Computed values

With r2SCAN+rVV10, we obtain for the band of the O-H stretch of hydrogen-bonded OH2 bonded to Al (the 6th highest in wavenumber of 6 such; one mode per cell) on AlN(0001), with OH on three in four of the top Al atoms and H2O on the rest (1.0 nm² cell) (remark: the slab has an unscreened polarization field; noisy force constants) a longitudinal interatomic force constant (Cartesian IFC) of the bond of 24.2 eV/Å².